PbBi [Fm-3m] by PET-OMat-S (machine-learned potential) -> volume 34.5 Å^3/atom
ordered PbZr0.5Ti0.5O3 [Pmm2] by GGA-PBEsol -> ΔEf -2.45 eV atom⁻¹
ordered Si0.5Ge0.5ZrO4 [Pmm2], at 1 GPa by PBE+D3(BJ) -> average electron effective mass 0.35 m0
ZrSiS [P4/nmm], +2.4% biaxial strain in the (001) plane by GGA-PBEsol -> strain-induced change in total energy 17.04 meV per atom, half-trace of the in-plane stress tensor (compression negative) 6.854 GPa
B6N5As [P-62m] by rev-vdW-DF2 -> volume 10.3 Å^3/atom
HfNCl [R-3m], +1.6% biaxial strain in the (0001) plane by PET-OMAD-S+D3(BJ) (machine-learned potential) -> strain-induced change in total energy 7.020 meV per atom, half-trace of the in-plane stress tensor (compression negative) 4.231 GPa
AlBNSb [P-6m2] by DFT-LDA -> volume 16.1 Å^3/atom
Zr2FeBiTe2 [P-4m2] by MACE-MPA-0 (machine-learned potential) -> lowest q = 0 optical phonon frequency ν_opt (minus sign if imaginary) -40.45 cm^-1
Mo2SSe3 [Imm2] by rev-vdW-DF2 -> hole eff. mass (directional harmonic avg.) 0.940 m0
KNb2VO8 [Pmmn] by PBE+U -> a 3.767 Å, length of lattice vector b 9.112 Å, lattice parameter c 10.94 Å
CuSe2O5 [C2/c], -0.75% biaxial strain in the (010) plane by r2SCAN+D3(BJ) (remark: not the ground state; doubtful) -> net spin moment 0.12 Bohr magnetons per atom
PtPdAu2 [P2/m] by EAM (force field) -> volume 15.8 Å^3/atom